DFT results

r²SCAN predicts that O-site H (H_O) in a low-density amorphous InGaZnO₄ model (4.75 g/cm³) (charge state +1, H bonded to Ga (1.65 Å) and In (1.97 Å), closest O 2.59 Å away from H) (remark: a learned potential made the glass; this method's wavenumbers just missed their lab check) has a highest harmonic wavenumber of H of 1732 cm-1 and a Bader charge of H of -0.47 e.

r²SCAN gives one H atom captured in an O vacancy in a-InGaZnO_x (In:Ga:Zn = 1:4:1) (charge state -1, H bonded to Zn (1.72 Å) and Ga (1.82 Å), closest O 2.52 Å away from H) (remark: a learned potential made the glass; this method's wavenumbers just missed their lab check) a highest harmonic wavenumber of H of 1294 cm-1 and a Bader charge of H of -0.47 e.

r²SCAN gives V_OH defect (one H inside an O vacancy) in amorphous Ga₂O₃ (+1 charge state, H–Ga bond lengths 1.65 Å and 1.73 Å, shortest H···O distance 2.40 Å) (remark: a learned potential made the glass; this method's wavenumbers just missed their lab check) a highest harmonic wavenumber of H of 1754 cm-1 and a Bader charge of H of -0.49 e.

r²SCAN gives H interstitial in amorphous Ga-Zn-O (Ga:Zn = 1:2) (charge state -1, H bonded to Ga (1.72 Å) and Zn (1.73 Å), closest O 2.50 Å away from H) (remark: a learned potential made the glass; this method's wavenumbers just missed their lab check) a highest harmonic wavenumber of H of 1517 cm-1 and a Bader charge of H of -0.47 e.

r²SCAN predicts that an O vacancy holding one H in amorphous In-Ga-Zn oxide (In:Ga:Zn = 2:1:3) (charge -1, with H bonded to In at 1.79 Å, and 2.84 Å from the nearest O) (remark: a learned potential made the glass; this method's wavenumbers just missed their lab check) has a highest harmonic wavenumber of H of 1515 cm-1 and a Bader charge of H of -0.45 e.